wurtzite ZnO, Li-for-Zn substitution (Li_Zn), charge -1, C3v symmetry by HSE06 at r2SCAN's lattice -> mean Li–O distance (defect Li to 4 O neighbours) 1.970 Å